Computed values

EuCuSn2 (Cmcm) was studied in r²SCAN, where its second-order elastic constant C11 equals 79.9 GPa, its second-order elastic constant C12 equals 33.5 GPa, its second-order elastic constant C13 equals 41.2 GPa, its second-order elastic constant C22 equals 111 GPa, its second-order elastic constant C23 equals 53.2 GPa and its second-order elastic constant C33 equals 104 GPa. CdLuCsTe3 (Cmcm) was studied in r2SCAN+rVV10 shifted to the HSE06 gap, where its long-wavelength index of refraction equals 2.53, its electronic contribution to the dielectric constant equals 6.43, its n at 589 nm equals 2.78, its birefringence in the long-wavelength limit equals 0.179, its optical anisotropy Δn (589 nm) equals 0.260 and its direct absorption edge (α = 1 μm⁻¹) equals 2.49 eV. UPb2Na3S6 (C2/m) was studied in r2SCAN shifted to the HSE06 gap, where its index of refraction at 589 nm for light polarized perpendicular to the ab-plane equals 2.51, its index of refraction for b-polarized light (589 nm) equals 2.83 and its refractive index for 589 nm light polarised parallel to the a-axis equals 2.85. Within r²SCAN, RuSrO3 (C2/c) is found to have a Sr 4d PDOS at E_F (states/eV/Sr atom) of 0.052, a Ru 4d PDOS at E_F (states/eV/Ru atom) of 1.07 and an O 2p PDOS at E_F (states/eV/O atom) of 0.16.